A bismuth atom occupying an arsenic lattice site in tetragonal ordered ScAs₀.₅Sb₀.₅ (No. 123) (1 in every 8 substituted) was studied in HSE06 hybrid DFT, where its substitution energy equals 1.17 eV.